Simulation summary

Calculations on NbRuSn (space group #189) with r²SCAN yield an energy of formation of -0.23 eV per atom. Calculations on CsAg2Hg2F7 (space group #139) with r²SCAN yield an energy of formation of -1.66 eV per atom. Calculations on MnNi3Ga (space group #15) with r²SCAN yield an energy of formation of -0.28 eV per atom. Calculations on La2MgAu3Sn4 (space group #115) with r²SCAN yield an energy of formation of -0.66 eV per atom. Calculations on NaPbCd2Cl8 (space group #10) with r2SCAN+rVV10 yield an energy of formation of -1.39 eV per atom. With r²SCAN, we obtain for Ti3RuTe6 (space group R-3) an energy of formation of -0.70 eV per atom. Calculations on Rb2HgGeBr6 (space group R-3) with r2SCAN+rVV10 yield an energy of formation of -1.14 eV per atom. With r2SCAN+U, we obtain for BaUO3 (space group Imma) an energy of formation of -3.44 eV per atom. As measured, BaUO3 (phase not stated) has a formation enthalpy of -1690 kJ/mol (298.15 K). With r2SCAN+U, we obtain for CeClF2 (space group #63) an energy of formation of -3.88 eV per atom. Calculations on Sr2PdPt3Sb4 (space group #115) with r²SCAN yield an energy of formation of -0.86 eV per atom. Calculations on La5Al2Ge (space group #140) with r²SCAN yield an energy of formation of -0.49 eV per atom. With r²SCAN, we obtain for NdCdGa (space group #189) an energy of formation of -0.61 eV per atom. Calculations on Na2PuO2Cl4 (space group #12) with r²SCAN yield an energy of formation of -2.13 eV per atom. Calculations on MoSe3SBr (space group P-1) with r2SCAN+rVV10 yield an energy of formation of -0.47 eV per atom. Calculations on Mg2NiZn2 (space group Ibam) with r²SCAN yield an energy of formation of -0.11 eV per atom. With r2SCAN+rVV10, we obtain for Rb3AcPu2S6 (space group C2/m) an energy of formation of -2.02 eV per atom. Calculations on Co8Cu (space group #139) with r²SCAN yield an energy of formation of 0.05 eV per atom. With r²SCAN, we obtain for TaNbWMn (space group #216) an energy of formation of 0.02 eV per atom. With r²SCAN, we obtain for Y2MnB6 (space group Pbam) an energy of formation of -0.63 eV per atom. Calculations on Ba3SbP (space group #14) with r2SCAN+rVV10 yield an energy of formation of -1.25 eV per atom. Calculations on Ca2AlGeAs (space group P21/m) with r²SCAN yield an energy of formation of -0.90 eV per atom. With r2SCAN+U, we obtain for K6Na2MnW6O24·12H2O (space group #166) an energy of formation of -1.71 eV per atom. Calculations on Cs2SrBr3Cl (space group #71) with r2SCAN+rVV10 yield an energy of formation of -2.29 eV per atom. With r2SCAN+rVV10, we obtain for Ho2NBrCl2 (space group #12) an energy of formation of -2.42 eV per atom.